Simulation summary

ωB97X-D3(BJ) predicts that gaseous YH2(OH) (name: dihydrido(hydroxo)yttrium) has a r(Y-H) (center to ligand) of 2.018 Å, an Y–O separation of 1.999 Å, an angle subtended at Y by two H atoms of 121 degrees and a H-Y-O bond angle of 119 degrees.

ωB97X-D3(BJ) gives the exchange reaction YCl₃(g) + AlH₃(g) → YHCl₂(g) + AlH₂Cl(g) a r_Y–H (new bond in product 1) of 1.97 Å, a Mayer bond order (MBO) of the newly formed Y–H bond in the first product of 0.95, a q_Hirshfeld(Y) in product 1 of 0.86 e, a d(Al–Cl) of the new bond in the second product of 2.10 Å, an Al-Cl Mayer BO (bond formed, product 2) of 1.18 and a Hirshfeld atomic charge of Al in the second reaction product of 0.52 e.

ωB97X-D3(BJ) gives gaseous YH(NHMe)2 (name: hydridobis(methylamido)yttrium) a r(Y-H) (center to ligand) of 2.038 Å, a r(Y-N) (center to ligand) of 2.131 Å, a H-Y-N bond angle of 119 degrees and an angle subtended at Y by two N atoms of 122 degrees.